The (010) surface plane of CsFS2Th in P21/m (film 4.2 angstroms in thickness) was studied in HSE06, where its ionization energy equals 5.5 eV. Within HSE06, an Ir(Ca) center in calcium stannate in R-3 (substituted fraction x = 1/8) (remark: doubtful: it includes the strain energy of another functional's geometry) is found to have a substitution energy of 9.0 eV. Within HSE06, the (110) surface plane of ordered Ba0.75Ca0.25 in P4/mmm (film 16.9 angstroms in thickness) is found to have a theoretical band gap E_g of 0.0 eV. Within HSE06, the (100) surface of Ta3WMo2 in Cmmm (6.9 Å film) is found to have a theoretical band gap E_g of 0.0 eV. Within HSE06, a V(Au) (q = 0) center in Au3BiInSn in R3 (pure-element reservoirs, 24-atom supercell) (remark: doubtful: it includes the strain energy of another functional's geometry) is found to have a defect formation energy of 0.3 eV. Within PET-OMat-S (machine-learned potential), Sc4IrCo2 in R-3m is found to have an elastic stiffness constant C44 of 51.10 GPa, a Poisson's ratio (Voigt–Reuss–Hill average) of 0.335, a speed of sound (longitudinal, polycrystalline) of 4.759 km/s, a transverse elastic wave velocity in the polycrystal of 2.372 km/s and a Debye temperature derived from elastic moduli of 304.1 K. The (010) surface plane of iron(II) tantalate in C2/m (film 3.8 angstroms in thickness) was studied in HSE06, where its net spin moment equals 0.4 μ_B/atom. A Cl(Br) center (site 1 of 2) in Br6CsIn2Y in R3 (substituted fraction x = 1/18) was studied in PBEsol, where its substitution energy equals -0.3 eV.